CuNi₂ (I4₁/amd, tetragonal); HSE; density of states within about 0.4 eV of the Fermi energy 0.382 states/eV per atom; spin polarisation of the electronic states near the Fermi level -40.40 %; maximum local spin moment 0.825 Bohr magnetons
Ba2UMnO6 (Fm-3m); PET-OMat-S (machine-learned potential); volume 15.7 Å³ per atom
Nb₂Ti₃CN₄ (I4mm, tetragonal), neutral Nb-site vacancy (V_Nb) (next to 4 C and 2 N), 50-atom cell, from the pure elements; r²SCAN; E_f 2.87 eV
La2RuZn4 (P4/nmm), (100) surface, 3.5 Å film; r²SCAN; density of states within about 0.2 eV of the Fermi energy 0.616 states/eV per atom
Cu₈AuAgCa₄As₆ (I4̄2m, tetragonal); SevenNet-0 (machine-learned potential); volume 18.0 Å³ per atom
BiGa₂Sr₅ (Fmmm, orthorhombic); rev-vdW-DF2; density of states within about 0.4 eV of the Fermi energy 0.841 states/eV per atom
Y₃NdS₆ (P2₁/m, monoclinic), (001) surface, 10.6 Å film; HSE; EA 3.37 eV
Ti₂NbHfO₈ (Cmmm, orthorhombic), (010) surface, 10.0 Å film; HSE; magnetic moment 0.08 μ_B/atom
RuCs₄O₄ (I4/m, tetragonal), (001) surface, 5.9 Å film; BEEF-vdW (remark: not the ground state; doubtful: the result may have an error that comes from the set-up or the analysis); EA 1.77 eV
Sn₂AgPd₉ (P4/mmm, tetragonal), neutral Sn-site vacancy (V_Sn), 24-atom cell, from the pure elements; optPBE-vdW (remark: doubtful: it includes the strain energy of another functional's geometry); E_f 2.81 eV
AlMoN₂ (P3m1, trigonal), (112̄0) surface, 6.0 Å film; HSE; calculated bandgap energy 0.84 eV
Fe3Al2 (Fdd2), (010) surface, 12.3 Å film; HSE (remark: doubtful: the cells may differ in a second way, such as a distortion that only some of them made, so their differences needn't come from the stated change); work function 4.39 eV
RuV₂ (Cmcm, orthorhombic); MACE-MPA-0 (machine-learned potential); Hill-averaged shear modulus G_H 101.6 GPa; VRH Young's modulus 267.3 GPa; Poisson's ratio (Hill) 0.316; longitudinal sound velocity v_l (polycrystalline) 6.739 km s⁻¹; shear sound speed (polycrystalline) 3.495 km s⁻¹; θ_D from the mean sound velocity 489.0 K
Co4N (Pm-3m), Cd substituting for Co (12-fold site), 1 in 32; MVS (remark: doubtful); total magnetic moment per cell 53.11 Bohr magnetons
NiLaGeN (P4/nmm, tetragonal), (100) surface, 7.6 Å film; r²SCAN; specific surface energy 1.36 J m-2
Au₄Cs₄I₇Br₅ (Cmm2, orthorhombic); r²SCAN; ρ 5.509 g/cc; ⟨d_NN⟩ 2.879 angstrom; a 11.52 angstrom; lattice constant b 11.54 angstrom; lattice constant c 11.82 angstrom; nearest-neighbor distance averaged over Br atoms 2.458 angstrom
Pd₄PtNb (Cmmm, orthorhombic), (100) surface, 5.9 Å film; r²SCAN; work function 4.64 eV
Zn₃PdRh₂ (P4/mmm, tetragonal), neutral Zn-site vacancy (V_Zn) (8-fold site), 24-atom cell, from the pure elements; GGA-PBEsol; E_f 3.06 eV
ZnCuMg₄ (I422, tetragonal), (100) surface, 9.8 Å film; HSE; work function 3.58 eV
Au₃V (P4/nmm, tetragonal), (101) surface, 9.1 Å film; GGA-PBEsol; specific surface energy 1.42 J m-2
Pb6SnS7 (R-3), Se substituting for S (next to 5 Pb and 1 Sn), 7.14% Se; HSE (remark: doubtful: the cells may differ in a second way, such as a distortion that only some of them made, so their differences needn't come from the stated change); calculated widest band gap in the vicinity of the Fermi level 0.732 eV; calculated gap between the highest occupied and lowest unoccupied levels 0.732 eV
MnRbSe₂ (I4̄m2, tetragonal); GGA-PBEsol; magnetic moment 1.00 μ_B/atom
Zr₃Sr₂O₈ (C2/m, monoclinic), (110) surface, 16.9 Å film; GGA-PBEsol; valence band maximum below the vacuum level 5.65 eV
ordered SnAs₀.₈P₀.₂ (I4/mmm, tetragonal), (100) surface, 6.0 Å film; r²SCAN (remark: doubtful: the cell's symmetry or starting geometry may have kept it from a lower structure); density of states within about 0.2 eV of the Fermi energy 0.545 states/eV per atom